Simulation summary

Sr₂Ca₂Bi₂S [I4/mmm, No. 139] by AM05 (remark: doubtful) => electron band mass 0.07 m₀
Na₄Cd₂S₂TeSe [Cm, No. 8] by rSCAN => electron band mass 0.16 m₀
Mg5S4Se [R3m] by HSE03 => electron band mass 0.25 m₀
Sr₂SF₂ [P3̄m1, No. 164] by GLLB-SC => electron band mass 0.75 m₀
MgHgTe₂ [I4̄2d, No. 122] by PBEsol => electron band mass 0.08 m₀
KSrHgAs [F4̄3m, No. 216] by WC => electron band mass 0.18 m₀
Ga₄BSb₅ [Imm2, No. 44] by r²SCAN (remark: doubtful: the gap is so narrow that the bands may be inverted) => electron band mass 0.04 m₀
BVO4 [I41/amd] by r²SCAN => electron band mass 4.07 m₀